Simulation summary

Calculations on the point defect Sr<sub>Al</sub> in Al<sub>8</sub>SbAs<sub>7</sub> in F-43m (ordered alloy, 16e site, CN = 4 (As), mean bond 2.48 Å) with HSE yield a nearest-neighbour Sr–As distance, charge state 0 of 2.86 Å, an off-center displacement of Sr (charge state 0) of 0.50 Å, a nearest-neighbour Sr–As distance, charge state -1 of 2.87 Å and an off-center displacement of Sr (charge state -1) of 0.06 Å.